Calculated properties

Task: estimate the r²SCAN result for Cu4Ge3Li7MgSi [P-43m, cubic] (partner: TiN(001)).
Answer: adhesion energy per unit area on TiN(001) from r2SCAN DFT 1.80 J m-2 and W_adh/(2γ_film) on TiN(001) calculated with r²SCAN 0.79